Computed values

Co/1T-ZrS₂ monolayer with one upper-face S monovacancy (one Co atom, no substrate), at the transition state for passing through by r²SCAN+rVV10 (remark: the spin state depends on the k-mesh) -> atomic moment of cobalt by Hirshfeld analysis 1.68 Bohr magnetons, net spin moment 1 Bohr magnetons
a-HfO₂ with an OH site density of 6.7 sites/nm², reaction O-H* + SiMe3(NMe2) → O-SiMe3* + HNMe2 (SiMe3(NMe2) = (dimethylamino)trimethylsilane), 1.19 nm² cell, gas at 10 Pa by transition-state theory on optB88-vdW//r²SCAN+rVV10 (remark: r2SCAN+rVV10 missed its lab check on sticking probabilities; one patch of a glass that a learned potential made) -> Arrhenius E_a of the reaction from the adsorbed state at 250 °C 0.74 eV, log10(k/s⁻¹) from the adsorbed state at 250 °C 4.7, log10 of the rate constant of the reverse reaction in s⁻¹ at 250 °C 2.7, log10 of the reaction probability per surface collision at 250 °C -4.6
missing N atom near the interface of a Si₃N₄ film on Si(111), 2.9 Å into the amorphous Si3N4 from interface 2, at a site bonded to 3 Si by TASK (remark: one site in one model; includes a wider rearrangement of the stack; the same calculation in HSE06 missed its lab check) -> effective correlation energy U (negative for negative-U behavior), charge state 0 -2.44 eV
adsorbed bismuth cluster of 6 atoms on graphene, lowest form found, unreacted with the surface by PBEsol (remark: the same calculation in r2SCAN+rVV10 missed its lab check) -> E_b = [n E_adatom/slab − E_cluster/slab − (n − 1) E_slab]/n 2.35 eV, dissociation energy for loss of one atom as an isolated adatom 2.93 eV, binding energy per atom relative to free atoms (positive = bound) 2.39 eV, dissociation energy into adsorbed 4-atom and 2-atom clusters 1.48 eV, dissociation energy into adsorbed 3-atom and 3-atom clusters 3.02 eV
reaction Ir(C2H4)2(acac)(g) + 3/2 HCHO(g) → Ir(s) + 7/2 C2H4(g) + 7/2 CO(g) + 2 H2(g), acac: acetylacetonate by CCSD(T) with measured sublimation enthalpies -> 298 K reaction enthalpy 2.13 eV
HF-induced splitting of GeH(SiH₃)(OH)-SiH₃ (SiGe model cluster) at its Ge–Si bond under aqueous conditions, 3 further explicit waters, etchant at 1 mol/L, an alternative to the lowest path found, direct path with no adduct by PBE0-D3(BJ)/SMD//B3LYP-D4 (remark: this method missed its lab check; ωB97M-V's barriers for Ge and SiGe are far above those from measured etch rates) -> ΔG‡ at 25 °C (maximum rise in G from the reactants or any prior minimum) 160.5 kJ/mol
the reaction CH3CO* → CH3C* + O* on Co(0001) by RPBE//rev-vdW-DF2 (remark: not checked against measurements) -> ΔE_r (each adsorbed species calculated separately) -0.63 eV
initially bare Si(100), with buckled dimers (p(2×2)), after adsorbing 10.2 F per nm², 1.18 nm² cell by r²SCAN+rVV10 (remark: a rebuilt layer, which a real surface needn't reach; from a provisional projection) -> mean ICOHP of the intact Si–Si back bonds before modification, for surface Si bonded to 1 F of the added atoms -5.59 eV, avg. ICOHP (Si–Si back bonds, intact), after modification, surface Si bound to 1 added F -5.57 eV
bare TiN(100) versus amorphous Al2O3 with 7.2 OH per nm², initial uptake of bis(tert-butylimido)bis(dimethylamido)molybdenum after the inhibitor pyridine (100 Pa; a layer with a one-molecule gap in each cell wherever it stays), precursor at 10 Pa by transition-state theory on optB88-vdW//r²SCAN+rVV10 (no better than guessing on published processes) (remark: r2SCAN+rVV10 missed its lab check on sticking probabilities; first steps on ideal surfaces, not a film's selectivity; one patch of a glass that a learned potential made; the limits are for a further step that takes 1 s or no time; the slab has a lower form; this approach missed its lab check on selectivity; uptake on TiN(100) is rough) -> lower-bound estimate of the decadic logarithm of the uptake-rate ratio of TiN(100) to Al₂O₃ at 150 °C -25.8, lower-bound estimate of the decadic logarithm of the uptake-rate ratio of TiN(100) to Al₂O₃ at 250 °C -25.3, lower-bound estimate of the decadic logarithm of the uptake-rate ratio of TiN(100) to Al₂O₃ at 350 °C -24.7, upper bound of the log10 uptake-rate ratio of TiN(100) to Al₂O₃ at 150 °C -15.7, upper bound of the log10 uptake-rate ratio of TiN(100) to Al₂O₃ at 250 °C -14.9, upper bound of the log10 uptake-rate ratio of TiN(100) to Al₂O₃ at 350 °C -14.1
Rh(acac)(CO) + CH₃CH₂I → Rh(C₂H₅)(acac)I(CO) (gas-phase oxidative addition), acac: acetylacetonate by PBE0-D3(BJ)//ωB97X-D3(BJ) (remark: the same calculation in ωB97M-V missed its lab check on transition metals' reaction enthalpies) -> ΔH of reaction at 298 K -167.2 kJ/mol
transition state in the aqueous cleavage of the Si-O bond of Si(CH3)3-OSiH3 (a cluster model of a low-k organosilicate) by H3PO4 with H3O⁺, 3 further explicit waters, etchant at 1 mol/L, its parts already together, direct path with no adduct; at this point: Si-O forms, Si-O breaks and 2 H transfers by B3LYP-D4/C-PCM -> r(Si–O_leaving) 1.899 Å, imaginary-mode frequency ν_i (magnitude) 104 cm^-1, bond-forming Si–O distance 2.309 Å, entering group–reaction centre–leaving group angle 179 degrees
corundum-type Ga₂O₃, Y_Ga, neutral, 1e20 defects/cm³, 300 K, relaxation-time approximation by HSE06 (partly with r²SCAN force constants) + T-matrix and Boltzmann transport (remark: the same calculation in r2SCAN missed its lab check) -> phonon frequency at 50% cumulative lattice thermal conductivity 2.5 THz, phonon mean free path ℓ at which the normalised accumulated κ is 50% 54 nm
rocksalt MgO with 4 Mg replaced by Be in a supercell of 16 formula units, one quasi-random cell, (001) film clamped to the lattice of TiN, space group P1, pseudocubic axes a ≤ b by LDA (remark: the same calculation in PBEsol on the r2SCAN+rVV10 structure missed its lab check) -> ion-clamped dielectric constant in the a direction 3.15, ε_∞ (E ∥ b) 3.16, electronic (ion-clamped) permittivity along c 3.13
V_O near the SiO₂/Si₃N₄ interface, 0.4 Å into the amorphous SiO2 from interface 1, at a site bonded to 2 Si by r²SCAN (remark: one site in one model; one charge is only metastable; not converged with the cell's size; the same calculation in HSE06 missed its lab check) -> trap energy E_T − E_V for the +2/+1 transition, with respect to the a-Si₃N₄ valence band -0.47 eV, trap energy E_T − E_V for the +2/0 transition, with respect to the a-Si₃N₄ valence band -0.72 eV
gas-phase reaction RuO4 + cyclo[NHSiH2NHSiH2] → RuO3(cyclo[NSiH2NHSiH2])(OH), second reactant: a molecular model of a silazane ring of two Si; surface modeled: silicon nitride by PW6B95-D3(BJ)//ωB97X-D3(BJ) (remark: not checked against measurements; a structure keeps a stray imaginary mode; spin-contaminated) -> singlet TS enthalpy relative to isolated reactants (T = 298 K) 131.3 kJ/mol
amorphous InGaZnO4, O atom (bonded to 2 In and 2 Zn; 2.78 Å from the defect) at an O vacancy holding one H (charge -1; as H on metal; the missing O was bonded to 1 In and 2 Ga; nearest metals Ga at 1.5 Å, Zn at 1.6 Å, Zn at 2.3 Å, Ga at 2.5 Å and Ga at 3.0 Å) by r²SCAN (remark: such values missed their lab check; a learned potential made the glass; metals trap two of the electrons, and in HSE06 such forms are almost never as stable as charge +1) -> ¹⁷O quadrupole coupling C_Q (eQV_zz/h) 2.26 MHz, electric field gradient asymmetry parameter 0.59
surface reaction CCCC(ads) → 2 C2(ads) on Ru/Si-terminated RuSi(110) (CsCl structure) by harmonic transition-state theory on optB88-vdW//rev-vdW-DF2 (remark: the same calculation in rev-vdW-DF2 missed its lab check on barriers) -> common logarithm of the rate constant of the back reaction in s⁻¹ per site, at 300 °C and unit coverages 4.7
H interstitial in amorphous In-Ga-O (In:Ga = 1:5), charge -1, with H bonded to In at 1.90 Å, In at 2.11 Å, and 2.47 Å from the nearest O by r²SCAN (remark: a learned potential made the glass; this method's wavenumbers just missed their lab check) -> frequency of the highest harmonic H mode 1193 cm^-1, Q_B(H) -0.45 e
AlN(101̄0) with all Al on-top sites singly occupied by NH₂ and all N on-top sites by H, band of the symmetric C-H stretch of CH3 bonded to C (3 modes per cell) at the reacting site after the step N-H* + Hf(NEtMe)4 → N-Hf(NEtMe)3* + HNEtMe, 0.9 nm² cell by r²SCAN+rVV10 (remark: noisy force constants; the product may have lower forms) -> bond-projected interatomic force constant in Cartesian coordinates 29.6 eV/Å²
amorphous WO₃ with an OH density of 4.1 nm⁻², as a model of native W oxide, reaction MoCl5 → MoCl4* + Cl* at a full inhibitor layer of butylphosphonic acid (bound by BuPO3H2 + OH* → PC4H10O3* + H2O; 1.4 per nm²), less one molecule per cell,, 1.46 nm² cell, gas at 10 Pa by transition-state theory on HSE06-D3(BJ)//r²SCAN+rVV10 (remark: not checked against measurements; an unconfirmed saddle; one patch of a glass that a learned potential made; with estimated vibrations) -> log10(k/s⁻¹) from the adsorbed state at 400 °C 10.2
amorphous Ga-Zn-O with Ga:Zn = 5:1, O atom (bonded to 3 Ga; 3.55 Å from the defect) at an O vacancy holding one H (charge +1; as H on metal; the missing O was bonded to 3 Ga; nearest metals Ga at 1.8 Å, Ga at 2.2 Å, Ga at 2.4 Å, Ga at 3.3 Å and Ga at 3.5 Å) by r²SCAN (remark: such values missed their lab check; a learned potential made the glass) -> ¹⁷O quadrupole coupling C_Q (eQV_zz/h) 5.45 MHz, electric field gradient asymmetry parameter 0.33
ordered Hf₀.₅Zr₀.₅O₂ in Pc, Kᵢ migration, an ordered alloy, path: the lowest for long-range travel along one line, charge +1 by HSE06 (remark: a rival form or path lies close; not checked against measurements) -> lowest principal value of the migration dipole tensor, P_saddle − ⟨P_ground⟩ with the ground state averaged over its orientations (positive when it dilates the lattice) -17.2 eV, second-largest eigenvalue of the migration dipole tensor P_sad − ⟨P_gs⟩, ground state averaged over its orientations, positive sign for dilation 7.7 eV, ΔP_max, largest principal elastic dipole of the transition state after subtracting the orientation-averaged ground-state dipole (positive for dilatation of the crystal) 17.0 eV
α-cristobalite SiO₂(101) surface with 4.9 single silanol groups per nm², O atom (in C4H15HfN2O3Si; bonded to Si and Hf; accepting an H bond from O) of the adsorbed product of the step Hf-O-H* + SiH(NMe2)3 → Hf-O-SiH(NMe2)2* + HNMe2 (earlier: HfCl4 binds at O-H and loses Cl as HCl, then H2O replaces the grafted group's Cl with OH, releasing HCl (three times)), coverage 0.61 per nm² by r²SCAN+rVV10 (remark: the product may have lower forms) -> interatomic distance between bonded O and Si atoms 1.62 Å, interatomic distance between bonded O and Hf atoms 2.06 Å, H···acceptor distance of the hydrogen bond accepted from O 1.67 Å, height h above the top non-H atom of the adsorbate-free slab 1.5 Å
*SiCl₃N(CH₃)₂ → *SiCl₂N(CH₃)₂ + *Cl on the Co/Si-terminated CoSi₂(110) facet by rev-vdW-DF2 -> stretched Si-Cl bond length in the TS geometry (bond breaking) 2.21 Å, TS imaginary mode frequency with a frozen slab (absolute value) 63 cm^-1, net Bader charge on the adsorbate in the activated complex -0.19 e, E_ZPE(TS) − E_ZPE(IS) 0.01 eV